First-principles data

formula & symmetry & functional & result & expt. \\
\hline
lizardite (H4Mg3O9Si2) & P31m & r2SCAN+rVV10 & shear modulus 35.5 GPa; Young modulus 92.6 GPa; Poisson's coefficient ν 0.30; calculated density 2.62 g cm⁻³; bulk modulus B 66.6 GPa; universal elastic anisotropy index 6.9 & density 2.55 g/cm³ (lizardite); H4Mg3O9Si2 (chrysotile): Young's modulus 164 GPa (natural asbestos, along fibre) \\
strontium silver tin antimonide (Sr2Ag4SnSb3) & P-4m2 & r2SCAN+rVV10 & ⟨q_Bader⟩(Sr) 1.45 e; ⟨q_Bader⟩(Ag) -0.30 e; ⟨q_Bader⟩(Sn) 0.03 e; ⟨q_Bader⟩(Sb) -0.57 e & - \\
rubidium lithium plutonium bromide (Rb2LiPuBr5) & Cmc2_1 & r2SCAN+U & V_zz(Li) 0.103 ×10²¹ V/m²; η_Q(Li) 0.43; magnitude of C_Q(Li) 0.100 MHz; highest nuclear quadrupole resonance frequency of lithium 0.052 MHz & - \\
Sr2AgIn intermetallic & P2_1/m & r²SCAN & plasma energy 2.66 eV; root-mean-square Fermi velocity 3.70 ×10⁵ m/s; figure of merit ρ_0λ 29.7 ×10⁻¹⁶ Ω m²; ω_p,min 1.48 eV; largest principal plasma frequency 4.01 eV; ρ_0λ along the best axis 14.5 ×10⁻¹⁶ Ω m² & - \\